Task: estimate the MACE-MPA-0 (machine-learned potential) result for stishovite (silicon(IV) oxide).
Answer: E − E(P41212) 205.8 meV atom⁻¹